First-principles data

With RPBE, we obtain for RuFe2Ni (P4/mmm) a magnetic moment of 1.32 μB per atom.